- bare siloxane-reconstructed α-quartz SiO2(0001), etch step (*O)4Si + H2O(g) → (*O)3Si(OH) + *OH (H2O breaking the Si-O back bond), periodic slab with a lateral area of 1.44 nm²: RPBE//r²SCAN+rVV10 (remark: not checked against measurements) ΔE_rxn (separated reactants → product, best site found) -0.44 eV
- CHCHCCHCHCHO* → CHCHCCHCHCO* + H* on Rh(100): r²SCAN+rVV10//rev-vdW-DF2 (remark: not checked against measurements) reaction energy for separately adsorbed reactants and products -0.46 eV